Simulation summary

compound & system & method & isotropic principal value of the elastic dipole (positive if it expands the crystal) (charge +2, Fermi level at the valence band top) [eV] \\
\hline
Si & interstitial cadmium atom (Cd$_{\mathrm{i}}$), most stable geometry for each charge state & HSE06 hybrid DFT & 12.0 \\